Simulation summary

otherwise H-covered Si(110), those unreacted Si-H bonds that were held in place (8 per cell) around the step SiH2Cl2(g) → SiHCl2* + H* (at two bonded surface atoms (bare Si and bare Si)), 1.3 nm² cell by finite-field PBEsol (remark: not checked against measurements; the product may have lower forms; each bond is taken as a local mode) → total stretching-mode intensity IIR after the reaction step (surface-normal field) 42 km/mol
OH-covered a-Ta₂O₅ with 4.7 OH nm⁻², reaction O-H* + Zr(NEtMe)4 → O-Zr(NEtMe)3* + HNEtMe (first ligand exchange), 1.27 nm² supercell by ωB97M-V//r2SCAN+rVV10 (remark: not checked against measurements; one patch of a glass that a learned potential made) → energy change on going from the separated reactants to the separated products -1.79 eV, E_rxn at the most stable site found (separated products vs. separated reactants) -2.35 eV, reaction energy to the adsorbed product state, referenced to the separated reactants, before desorption -2.96 eV, product desorption energy 1.16 eV
reactant-side complex (gas-phase insertion, Ta(CH₃)₃Cl₂ + SiHCl → Ta(SiHCl₂)(CH₃)₃Cl), total electron spin 0 by ωB97X-D3(BJ) → r_Ta–Cl (bond cleaved in the reaction) 2.52 angstrom, Mayer bond index of the Ta-Cl bond that the reaction cleaves 0.57, distance between the Ta and Si atoms that become bonded in the reaction 3.20 angstrom, Mayer bond order of the Ta–Si bond formed in the reaction 0.21, distance between the Si and Cl atoms that become bonded in the reaction 2.29 angstrom, Mayer bond order of the Si–Cl bond formed in the reaction 0.69
wurtzite-structure AlN containing 8.33 at.% magnesium and 4.17 at.% vanadium relative to total cations, σ = 0, Al₄₂Mg₄V₂N₄₈ SQS (one configuration), homogeneous P reversal, wurtzite → h-BN-like → inverted wurtzite by r2SCAN+rVV10 (remark: not checked against measurements) → barrier height for polarization switching 176.9 meV per formula unit, energy of the switched state relative to the initial state, with the dopant sites unchanged 4.6 meV per formula unit, ferroelectric polarization Ps along c, half of the total reversal 2P_s 131.6 μC cm⁻²
SnSSe (S-Sn-Se from the top) on HfSe₂ in the AbC BcA stacking, stacking notation starts at the bottom, capitals mark anions, common in-plane lattice imposed on the layers by r2SCAN+rVV10 (remark: not checked against measurements) → vacuum-aligned VBM at Γ (upper-side vacuum) -6.245 eV, contribution of layer 1 from the bottom to the valence band maximum 99 %, contribution of layer 2 from the bottom to the valence band maximum 1 %, EC(M) − E_vac,top -5.494 eV, fraction of the CBM state localized on layer 1 from the bottom 40 %, fraction of the CBM state localized on layer 2 from the bottom 60 %
a-InZnO (In:Zn = 1:2), O atom (bonded to 4 Zn; 3.16 Å from the defect) at interstitial H (charge -1; as a hydroxyl; nearest metals In at 2.4 Å, Zn at 2.5 Å, Zn at 2.5 Å, In at 2.6 Å and Zn at 3.4 Å) by HSE06 on r2SCAN geometries (remark: such values missed their lab check; a learned potential made the glass; it may ionize in a larger cell; metals trap two of the electrons, and in HSE06 such forms are almost never as stable as charge +1) → C_Q(¹⁷O) -1.75 MHz
a-GaZnO (Ga:Zn = 1:2), Zn atom (bonded to 4 O; 3.95 Å from the defect) at an O vacancy holding two H (charge 0; as two H on metals; the missing O was bonded to 1 Ga and 3 Zn; nearest metals Zn at 2.0 Å, Ga at 2.2 Å, Zn at 2.3 Å, Zn at 2.3 Å and Ga at 3.3 Å) by HSE06 on r2SCAN geometries (remark: such values missed their lab check; a learned potential made the glass; the sign means little, as η is near 1) → ⁶⁷Zn quadrupole coupling C_Q (eQV_zz/h) -20.2 MHz
a-InZnO (In:Zn = 1:5), Zn atom (bonded to 4 O; 3.23 Å from the defect) at an O vacancy holding one H (charge -1; as H on metal; the missing O was bonded to 1 In and 3 Zn; nearest metals Zn at 1.6 Å, Zn at 1.9 Å, In at 2.1 Å, Zn at 2.5 Å and Zn at 3.1 Å) by r2SCAN meta-GGA (remark: not checked against measurements; a learned potential made the glass; it may ionize in a larger cell; metals trap two of the electrons, and in HSE06 such forms are almost never as stable as charge +1; without the cell's charged background, about 0.2 eV higher per unit of positive charge; with the core hole its sign may differ) → initial-state Zn 1s binding energy relative to the average for zinc in the defect-free film -0.22 eV, initial-state chemical shift of the Zn 1s XPS binding energy from the same atom's defect-free value -0.14 eV
planar-constrained hexagonal h-GaN with 8.33% of the cations replaced by Li and 8.33% by Ta, fully relaxed, single Ga₄₀Li₄Ta₄N₄₈ SQS by r2SCAN meta-GGA (remark: not checked against measurements) → total energy relative to the wurtzite structure 271.5 meV per formula unit
pristine Ge(001)(2×1), band of the rock of CH3 bonded to Si (mixed with the wag of SiH2 bonded to C and Ge; 2 modes per cell) at the reacting site after the step SiH3CH3(g) → SiH2CH3* + H* (at the two atoms of one dimer (bare Ge and bare Ge)), 2.6 nm² surface cell by DFT (PBEsol) (remark: not checked against measurements; the product may have lower forms; rough, from few k-points) → in-plane IR intensity per cell (x + y) 220 km/mol
Ir(C₂H₄)(acac) + CH₄ → IrH(C₂H₄)(acac)(CH₃) (gas phase, oxidative addition), acac: acetylacetonate by ωB97X-D3(BJ) → molar entropy of the transition structure for elementary step 2 of 2 on the singlet PES relative to the separated reactants (298 K, 1 bar) -144.5 J/(mol K), ZPE correction to the TS enthalpy relative to the isolated reactants (singlet surface, step 2 of 2) 1.8 kJ mol⁻¹
an O vacancy near the interface of Al2O3 on In-terminated InAs(001), 1.8 Å into the amorphous Al2O3 from interface 2, the lower cation-terminated (001) face of InAs against Al2O3, at a site bonded to 3 Al by HSE06 hybrid DFT (remark: one site in one model; shallow levels aren't counted; the defect moves or rebonds away from this site; a lower structure may be missing) → sole stable charge state within the InAs band gap 2 e
amorphous In-Ga-Zn oxide (In:Ga:Zn = 2:1:3), O atom (bonded to 2 Ga and 1 Zn; 3.10 Å from the defect) at interstitial H (charge +1; as a hydroxyl; nearest metals Ga at 2.5 Å, In at 2.5 Å, Ga at 2.8 Å, Zn at 2.9 Å and In at 2.9 Å) by LAK on r2SCAN geometries (remark: such values missed their lab check; a learned potential made the glass) → C_Q(¹⁷O) 5.47 MHz
polar orthorhombic HfO₂ in Pca2₁, no. 29, tungsten on the hafnium site, N↑ − N↓ equivalent to 3 μB at q = -1 and 2 μB at q = -2 by r2SCAN meta-GGA (remark: one charge is never the lowest (negative U); this method missed its lab check) → (1-/2-) charge transition level above the VBM 4.33 eV, (1-/2-) charge transition level below the CBM 0.61 eV
α-PbO₂ form of TiO₂ co-doped on the Ti sublattice with 1 Zn and 1 W per 16 formula units, lowest-energy configuration found, zero stress, space group P1 by r2SCAN+rVV10 (remark: not checked against measurements; the α-PbO2-type cell's phonons weren't tested) → mean distance between titanium and its coordinating neighbours 1.938 angstrom, Ti-site ECoN 5.5, mean distance between tungsten and its coordinating neighbours 1.898 angstrom, W-site ECoN 5.6, mean distance between zinc and its coordinating neighbours 2.054 angstrom, Zn-site ECoN 5.7
clean (110) facet of RuO₂, ordered monolayer of the alcohol C12H26O (R-OH → RO* + H*, R = dodecyl, H* on a surface anion), grafting density 3.4 molecules/nm², 2 per simulation cell by r2SCAN+rVV10 on rev-vdW-DF2 geometries (remark: not checked against measurements; r2SCAN+rVV10's magnetism here may be an artefact) → work function Φ of the uncoated substrate 5.61 eV